Computed values

WC predicts that CdRh2Al in Fm-3m has a density of states N(E) averaged over approximately E$_F$ ± 0.2 eV of 0.342 states/eV per atom and an average v$_F$ of 6.431 10⁵ m/s.
HISS predicts that Co$_2$Al$_2$Si in P-3m1, trigonal (uniaxial strain ε = +2% along [0001]) has a density of states N(E) averaged over approximately E$_F$ ± 0.2 eV of 0.380 states/eV per atom, an elastic strain energy of 3.650 meV/atom and a uniaxial stress σ (positive in tension) of 5.010 GPa.
vdW-DF3-opt2 gives Cu$_3$AsSe$_4$ in P-43m, cubic (1 GPa) a density of states N(E) averaged over approximately E$_F$ ± 0.2 eV of 0.434 states/eV per atom.
WC predicts that EuGe2-type barium disilicide ((0001) plane strained biaxially by +0.75%) has a density of states N(E) averaged over approximately E$_F$ ± 0.2 eV of 0.340 states/eV per atom and an average v$_F$ of 5.628 10⁵ m/s.
r2SCAN meta-GGA gives VPd$_2$ in Immm, orthorhombic (uniaxial strain ε = -0.8% along [001]) a density of states N(E) averaged over approximately E$_F$ ± 0.2 eV of 0.810 states/eV per atom, an average v$_F$ of 4.151 10⁵ m/s, an elastic strain energy of 0.524 meV/atom and a uniaxial stress σ (positive in tension) of -1.508 GPa.
optB88-vdW gives MgSc$_4$Zr in P4/mmm, tetragonal a density of states N(E) averaged over approximately E$_F$ ± 0.2 eV of 1.512 states/eV per atom.
HSE03 gives AgAl in P4/mmm a density of states N(E) averaged over approximately E$_F$ ± 0.2 eV of 0.344 states/eV per atom and an average v$_F$ of 9.631 10⁵ m/s.
rSCAN predicts that ScIr$_2$Ga in Fm-3m, cubic ((110) plane strained biaxially by +2%) has a density of states N(E) averaged over approximately E$_F$ ± 0.2 eV of 0.136 states/eV per atom.
HSE06 hybrid DFT gives Zr$_6$C$_2$O in P-31m, trigonal a density of states N(E) averaged over approximately E$_F$ ± 0.2 eV of 0.706 states/eV per atom.
rSCAN predicts that WAlO$_4$ in Cmmm, orthorhombic ((010) plane strained biaxially by +3.6%) has a density of states N(E) averaged over approximately E$_F$ ± 0.2 eV of 0.168 states/eV per atom, an elastic strain energy of 44.13 meV/atom and a mean in-plane stress σ$_∥$ (positive = tensile) of 18.71 GPa.
r²SCAN+rVV10 gives Mo$_3$S$_4$Se$_2$ in P3m1, trigonal a density of states N(E) averaged over approximately E$_F$ ± 0.2 eV of 0.433 states/eV per atom.
DFT (PBEsol) predicts that YPt$_3$P in P4mm, tetragonal (-3% biaxial strain in (001), no Poisson relaxation) has a density of states N(E) averaged over approximately E$_F$ ± 0.2 eV of 0.388 states/eV per atom, an elastic strain energy of 43.55 meV/atom and a mean in-plane stress σ$_∥$ (positive = tensile) of -14.79 GPa.
DFT (PBEsol) predicts that TiGe in Pnma, orthorhombic has a density of states N(E) averaged over approximately E$_F$ ± 0.2 eV of 0.300 states/eV per atom.
r2SCAN meta-GGA gives ZrZn5Ga in P4/mmm a density of states N(E) averaged over approximately E$_F$ ± 0.2 eV of 0.505 states/eV per atom.
revTPSS predicts that SbTe$_5$ in P2/m, monoclinic (+3% biaxial strain in (001), no Poisson relaxation) has a density of states N(E) averaged over approximately E$_F$ ± 0.2 eV of 0.507 states/eV per atom.
HSE06 hybrid DFT predicts that YCuP in P-62m, hexagonal (in the unit cell of YRuP) has a density of states N(E) averaged over approximately E$_F$ ± 0.2 eV of 0.701 states/eV per atom.
DFT-LDA predicts that Ga$_2$SnPbSe$_2$ in Cm, monoclinic (in the unit cell of Ga$_2$SnGeSe$_2$) has a density of states N(E) averaged over approximately E$_F$ ± 0.2 eV of 0.368 states/eV per atom.
HSE06 hybrid DFT predicts that Rh$_2$NiGe in P4/mmm, tetragonal has a density of states N(E) averaged over approximately E$_F$ ± 0.2 eV of 0.689 states/eV per atom and an average v$_F$ of 3.810 10⁵ m/s.
MS-PBEl gives Hf$_3$NbC$_4$ in Pm-3m, cubic (in the unit cell of Hf$_3$ZrC$_4$) a density of states N(E) averaged over approximately E$_F$ ± 0.2 eV of 0.195 states/eV per atom.
HSE06 hybrid DFT gives Ag$_3$ZnIn$_2$ in P4/mmm, tetragonal (in the unit cell of Mg$_3$ZnIn$_2$) a density of states N(E) averaged over approximately E$_F$ ± 0.2 eV of 0.288 states/eV per atom.
DFT (PBEsol) gives Ta$_2$TiNi in P4mm, tetragonal (in the unit cell of Zr$_2$TiNi) a density of states N(E) averaged over approximately E$_F$ ± 0.2 eV of 0.910 states/eV per atom, an average v$_F$ of 2.899 10⁵ m/s, an unscreened plasma energy averaged over polarisation directions of 3.789 eV, a basal-plane Drude plasma energy ħω_p of 4.182 eV, an intraband plasma frequency ω$_p$ (E ∥ c) of 2.845 eV and a directionally averaged resistivity–mean free path product of 12.45 10⁻¹⁶ Ω m².
DFT (PBEsol) predicts that PuCl$_3$ (plutonium trichloride) in P6$_3$/m, hexagonal ((0001) plane strained biaxially by +3%) (remark: doubtful) has a density of states N(E) averaged over approximately E$_F$ ± 0.2 eV of 2.318 states/eV per atom and a near-E$_F$ spin polarization of 100 %.
PBEsol+SOC predicts that CaY$_2$InS in P4/mmm, tetragonal (in the unit cell of CaLa$_2$InS) has a density of states N(E) averaged over approximately E$_F$ ± 0.2 eV of 0.537 states/eV per atom.
r²SCAN+SOC gives Li$_2$AgAs in P6$_3$/mmc, hexagonal a density of states N(E) averaged over approximately E$_F$ ± 0.2 eV of 0.045 states/eV per atom.
r²SCAN+D3(BJ) predicts that Sc$_2$Pd$_3$Sn$_2$ in R3m, rhombohedral has a density of states N(E) averaged over approximately E$_F$ ± 0.2 eV of 0.633 states/eV per atom.
optB88-vdW predicts that SrAl$_2$Zn$_2$Ga$_2$ in R-3m, rhombohedral has a density of states N(E) averaged over approximately E$_F$ ± 0.2 eV of 0.325 states/eV per atom.
LAK predicts that RhAl (rhodium aluminide) in P4/mmm, tetragonal has a density of states N(E) averaged over approximately E$_F$ ± 0.2 eV of 0.251 states/eV per atom, an average v$_F$ of 5.565 10⁵ m/s, an unscreened plasma energy averaged over polarisation directions of 4.801 eV, a basal-plane Drude plasma energy ħω_p of 4.805 eV, an intraband plasma frequency ω$_p$ (E ∥ c) of 4.792 eV and a directionally averaged resistivity–mean free path product of 18.14 10⁻¹⁶ Ω m².
r2SCAN meta-GGA gives VTiSiC3 in P3m1 a density of states N(E) averaged over approximately E$_F$ ± 0.2 eV of 0.398 states/eV per atom.
HISS+SOC gives CaCu$_2$In in Fm-3m, cubic a density of states N(E) averaged over approximately E$_F$ ± 0.2 eV of 0.365 states/eV per atom and an average v$_F$ of 8.726 10⁵ m/s.
SG4 gives Hf$_2$Pb in Cmcm, orthorhombic (in the unit cell of Ti$_2$Pb) a density of states N(E) averaged over approximately E$_F$ ± 0.2 eV of 0.644 states/eV per atom.
r²SCAN+rVV10 gives CrRh$_4$ in I4/m, tetragonal (uniaxial strain ε = +0.5% along [100]) a density of states N(E) averaged over approximately E$_F$ ± 0.2 eV of 0.953 states/eV per atom, a near-E$_F$ spin polarization of 24.18 % and a largest local magnetic moment (spin contribution) of 2.847 μ_B.
HISS gives LaRhSiN in P4/nmm, tetragonal a density of states N(E) averaged over approximately E$_F$ ± 0.2 eV of 0.227 states/eV per atom.